Fe2P2O7 in No. 12, Sb dopant on a P site, 1 in 6 by r2SCAN (remark: doubtful: the run may have ended in a false, metastable or unconverged electronic or spin state) → substitutional energy 3.8 eV
In6Ga2As5Sb3 in Pm, Te substituting for Sb (next to 1 Ga and 3 In), 1 in 6 by PBEsol (remark: doubtful) → substitutional energy -0.2 eV
InPd2Sb in No. 187, Ga dopant on an In site, 1 in 8 by PBEsol → substitutional energy 0.0 eV
Ru2Ge3 in No. 116, Fe dopant on a Ge site (5-fold site), 1 in 24 by PBEsol → substitutional energy 2.6 eV
MnCu2SiSe4 in No. 31, Ga dopant on a Si site, 1 in 4 by r2SCAN+rVV10 → substitutional energy -0.4 eV
Sc4N2Se3 in C2/m, Ge substituting for N, 1 in 6 by PBEsol → substitutional energy 4.5 eV
SnGa5Sr3Ba2 in No. 187, Sb dopant on a Sn site, 1 in 4 by OFR2 (remark: doubtful: it includes the strain energy of another functional's geometry) → substitutional energy -0.8 eV
cinnabar (HgS) in No. 154, Pd dopant on a Hg site, 1 in 12 by PBEsol (remark: doubtful: it includes the strain energy of another functional's geometry) → substitutional energy 0.6 eV